DFT results

With SevenNet-0 (machine-learned potential), we obtain for Hf$_4$Pt$_3$Au [No. 6] (remark: without LO-TO splitting) an ω$_{max}$(Γ) of 130 cm⁻¹. Calculations on BaNa$_2$GeSSe$_3$ [No. 8] (biaxially strained by +2% in the (001) plane, cell otherwise fixed) with DD-RSH-CAM yield a computed min. direct gap of 3.496 eV. Calculations on CsICl$_6$ [No. 148] with r2SCAN yield a directionally averaged hole effective mass (harmonic mean) of 2.090 m0 and a 50th-percentile optical transition energy of 4.888 eV. Calculations on CsRbZn2SbP [P-3m1] with PBEsol yield a unit-cell edge length a of 4.334 angstrom, a length of lattice vector c of 22.54 angstrom, a mass density of 4.548 g/cc and a mean nearest-neighbour distance of 2.907 angstrom. Calculations on VRhPd$_6$ [No. 123] with HSE12 (remark: doubtful: the run may have ended in a false, metastable or unconverged electronic or spin state) yield a DOS within ~0.4 eV of E$_F$ of 0.514 states/eV per atom and a spin polarisation of the electronic states near the Fermi level of -8.28 %. With PET-MAD-S 1.6 (machine-learned potential), we obtain for YSc$_2$In$_3$N$_6$ [No. 8] an atomic volume of 12.5 Å³ per atom. With PET-OMat-S (machine-learned potential), we obtain for Ta$_6$Pd$_7$ [No. 166] (remark: without LO-TO splitting) an ω$_{max}$(Γ) of 317 cm⁻¹. Calculations on RbBaAs [No. 189] with SevenNet-0 (machine-learned potential) (remark: without LO-TO splitting) yield an ω$_{max}$(Γ) of 116 cm⁻¹. With optB86b-vdW, we obtain for MnGeS4 [C2/m] a total magnetic moment per atom of 0.48 μB per atom. Experiment gives Xe (fcc, Fm-3m) an exciton binding energy of 1.02 eV (Wannier series Rydberg from n>1 states; n=1 exciton deviates, exciton series spectra). Experiment gives Xe (solid, Fm-3m) a refractive index of 1.49 (40 K). With HSE06+BSE, we obtain for Xe [No. 225] an E$_b$ (lowest direct exciton) of 1.585 eV, a lowest dipole-allowed exciton energy of 5.798 eV and an index of refraction at 589 nm (excitons included) of 1.600. With EAM (force field), we obtain for ZrPd$_2$Cu [No. 139] ((110) plane strained biaxially by -3%) (remark: doubtful: it relaxed to a cell whose proportions differ from the given one's by over 8%) an atomic volume of 15.6 Å³ per atom. With r2SCAN, we obtain for WAs$_2$ [No. 36] (under uniaxial strain of -1% in the [001] direction) a d$_{max}$ from As to its first coordination shell of 2.613 angstrom and a mean transverse strain ε$_{trans}$ of 0.257 %. With MS0, we obtain for MoAl8 [I4/mmm] a DOS within ~0.2 eV of E$_F$ of 0.492 states/eV per atom. With r2SCAN, we obtain for CdHgZn$_6$Te$_8$ [No. 8] (under uniaxial strain of +3% in the [010] direction) an atomic volume of 30.6 Å³ per atom. Calculations on C$_{34}$H$_{44}$ [No. 2] (under 1.5 GPa pressure) with BEEF-vdW yield a computed energy band gap of 1.50 eV. Calculations on Sc2VAsO8 [I-4] (-1% uniaxial strain along [001]) with MACE-MPA-0 (machine-learned potential) yield a ΔE vs. the undeformed cell of 0.507 meV atom⁻¹ and a uniaxial tensile stress (negative in compression) of -1.523 GPa. Calculations on TiIr [No. 123] with WC (remark: doubtful: it includes the strain energy of another functional's geometry) yield a ΔH$_f$ of -0.86 eV per atom. Calculations on Be$_2$Cd$_3$Se$_2$Te$_3$ [No. 160] with PBEsol yield a computed min. direct gap of 0.589 eV. In the lab, Hg (R-3m) shows a C11 of 36 GPa (rhombohedral, single crystal, 83 K), a C12 of 28.9 GPa (rhombohedral, single crystal, 83 K, adiabatic), a C13 of 30.3 GPa (rhombohedral, single crystal, 83 K), a C33 of 50.51 GPa (trigonal, single crystal, solid mercury) and a C44 of 12.9 GPa (rhombohedral, single crystal, 83 K, adiabatic). Calculations on rhombohedral Hg with HSE03 yield a DOS within ~0.2 eV of E$_F$ of 0.292 states/eV per atom, a C$_{11}$ of 29.60 GPa, a C$_{12}$ of 19.49 GPa, a C$_{13}$ of 20.72 GPa, a C$_{33}$ of 16.94 GPa and a C$_{44}$ of 9.56 GPa. Calculations on Sr$_2$LuFeO$_6$ [No. 225] with PBEsol (remark: without LO-TO splitting) yield an ω$_{max}$(Γ) of 776 cm⁻¹. With r²SCANh, we obtain for Ba$_2$AsH [No. 129] a computed energy band gap of 1.46 eV. Calculations on La$_2$TaNbO$_8$ [No. 30] (under 12 GPa pressure) with r2SCAN yield a mass density of 6.986 g/cc, a mean nearest-neighbour distance of 1.958 angstrom and an average nearest-neighbor distance at the 6-coordinate La site of 2.407 angstrom. Calculations on LiSc$_4$Ru$_2$ [No. 166] with HSE06 yield a softest optical mode frequency at q = 0 (negative if unstable) of 95.04 cm⁻¹. With r2SCAN, we obtain for La5LuAs6 [C2/m, no. 12] a DOS within ~0.4 eV of E$_F$ of 0.086 states/eV per atom.